Simulation summary

compound & symmetry & case & functional & remark & result \\
\hline
titanium tin sulfide Ti$_{4}$SnS$_{10}$ & C2/m, monoclinic & constrained to the Hf$_{4}$SnS$_{10}$ lattice & r²SCAN+D3(BJ) & - & electron effective mass 0.89 m_e \\
NiAg$_{5}$In$_{4}$ intermetallic & C2/m, monoclinic & under biaxial strain of +2.4% in the (001) plane & hybrid DFT (HSE06) & - & calculated band gap 0.00 eV \\
nickel silver tin antimonide Ni$_{3}$AgSn$_{2}$Sb & Cm, monoclinic & under biaxial strain of +1.5% in the (100) plane & r²SCAN+rVV10 & - & volume 17.2 Å³/atom \\
scandium vanadium boride ScV$_{2}$B$_{6}$ & P6/mmm, hexagonal & P6/mmm chemical order, 42% hetero-pairs & PET-OMat-S (machine-learned potential) & - & elastic Debye temperature 1125 K \\
platinum niobium selenide PtNb$_{2}$Se$_{6}$ & C2/m, monoclinic & under 3 GPa pressure & r²SCAN+D3(BJ) & - & lattice constant a 12.05 Å; lattice constant b 3.341 Å; lattice constant c 10.18 Å; density 7.638 g/cm³; mean distance to the nearest neighbour 2.513 Å; shortest distance from Nb to its first shell of neighbours 2.585 Å \\
lanthanum cadmium germanide La$_{2}$Cd$_{2}$Ge & Cmcm, orthorhombic & under uniaxial strain of -1.5% in the [100] direction & DFT (r2SCAN) & - & longest distance from Cd to its first shell of neighbours 2.787 Å \\
MnPtNiSn intermetallic & F-43m, cubic & under 4 GPa pressure & DFT (LDA) & - & calculated band gap 0.00 eV \\
CoAuCu$_{4}$Sn$_{6}$ intermetallic & P-3m1, trigonal & under 10 GPa pressure & DFT (LDA) & - & density of states within about 0.4 eV of the Fermi level 0.396 states/eV per atom \\
Ag2CuAu9 & C2/m & +0.75% biaxial strain in the (100) plane & hybrid DFT (HSE06) & - & calculated band gap 0.00 eV \\
SrTlO$_{6}$I & P312, trigonal & - & hybrid DFT (HSE06) & - & lattice constant a 5.507 Å; lattice constant c 5.238 Å; density 6.216 g/cm³ \\
Pd4Co3Sn2 & C2/m & - & TASK & - & density of states within about 0.2 eV of the Fermi level 0.645 states/eV per atom; spin polarisation near the Fermi level -60.78 %; largest spin moment on one atom 2.028 μB \\
MnAu$_{5}$ intermetallic & Pmmn, orthorhombic & under biaxial strain of -1.2% in the (100) plane & DFT-PBEsol & - & longest distance from Mn to its first shell of neighbours 2.911 Å; strain normal to the (100) plane 2.081 % \\
Ca8CuNi3 & Pm & - & DFT (r2SCAN) & - & volume 29.4 Å³/atom \\
PbSiP$_{2}$ & I-42d, tetragonal & - & PET-MAD-S 1.6 (machine-learned potential) & without LO-TO splitting & highest zone-center phonon 490 cm-1 \\
R-13 & Cmc2$_{1}$, orthorhombic & under 2 GPa pressure & HSE06+BSE & - & binding energy of the lowest direct exciton 3.879 eV; energy of the lowest bright exciton 7.116 eV; refractive index at 589 nm with excitons 1.559 \\
strontium calcium nitride SrCa$_{2}$N$_{2}$ & P-3m1, trigonal & - & hybrid DFT (HSE06) & - & electron effective mass 0.26 m_e \\